First-principles data

O<sub>2</sub>Si in P6<sub>2</sub>22, hexagonal
functional: PBEsol+D3
remark: doubtful: it includes the strain energy of another functional's geometry
E − E(C2/c): -3.04 meV per atom

Nb<sub>2</sub>O<sub>5</sub> in P2<sub>1</sub>/m, monoclinic
functional: r²SCAN
remark: doubtful: it includes the strain energy of another functional's geometry
E − E(C2/c): 53.88 meV per atom

rutile O<sub>2</sub>Sn in P4<sub>2</sub>/mnm, tetragonal
functional: PBE
E − E(C2/c): -258.4 meV per atom

Mn<sub>2</sub>O<sub>4</sub>Y in R-3m, rhombohedral
functional: r2SCAN+rVV10
remark: doubtful: it includes the strain energy of another functional's geometry
E − E(C2/c): 44.83 meV per atom

alpha-cristobalite GeO<sub>2</sub>
functional: PW91
E − E(C2/c): -30.86 meV per atom

paraelectric LiNbO<sub>3</sub>
functional: MACE-MPA-0 (machine-learned potential)
E − E(C2/c): 1.89 meV per atom

rutile O<sub>2</sub>Ti
functional: PBE
remark: doubtful: it includes the strain energy of another functional's geometry
E − E(C2/c): -12.96 meV per atom

GeMgO<sub>3</sub> ilmenite
functional: RPBE
remark: doubtful: it includes the strain energy of another functional's geometry
E − E(C2/c): 5.93 meV per atom